First-principles data

- α-cristobalite SiO₂(101) surface with 4.9 single silanol groups per nm², band of the bend of CH bonded to two C and Mg (the 4th highest in wavenumber of 4 such; 3 modes per cell) at the reacting site after the step O-SiMe3* + MgCp2 → O-Mg(C5H5)* + Si(C5H5)Me3 (earlier: SiMe3(NMe2) binds at O-H and loses NMe2 as HNMe2), 1.6 nm² surface cell: rev-vdW-DF2 (remark: such values missed their lab check in r2SCAN+rVV10; the product may have lower forms) intensity-weighted band centre (harmonic) 759 cm^-1